Computed values

At the rVV10 level, Ge3S4Te2 in C2/m shows a density of states within about 0.2 eV of the Fermi energy of 0.206 states/eV per atom.
At the DFT (PBEsol) level, AgCo3Rh in R3m shows an E_form of 0.23 eV per atom.
According to GLLB-SC, BaSrGe2Se4 in P2/m (on the lattice of BaSrSn2Se4) has an average electron effective mass of 0.29 m0.
According to HISS, ReWS2Te2 in Cm has a calculated band gap of 0.00 eV.